Compound & Space group & Functional & Result \\
\hline
Y$_{2}$AgAu$_{3}$ & No. 164 & r2SCAN & imaginary dielectric function ε$_{2}$ (interband only) at 0.5 eV 125; imaginary dielectric function ε$_{2}$ (interband only) at 0.75 eV 68; imaginary dielectric function ε$_{2}$ (interband only) at 1 eV 30; imaginary dielectric function ε$_{2}$ (interband only) at 1.25 eV 15; imaginary dielectric function ε$_{2}$ (interband only) at 1.5 eV 12; imaginary dielectric function ε$_{2}$ (interband only) at 2 eV 9.6 \\
Ba$_{3}$MnN$_{4}$ & No. 61 & r2SCAN & atomic volume 19.6 Å3/atom \\
TlAg2CaCl8 & P2/m & r²SCAN+rVV10 & m$_{e}$* 2.60 m_0 \\
RbTlSe2 & I4/mcm & r²SCAN+rVV10 & E$_{f}$ -0.82 eV per atom \\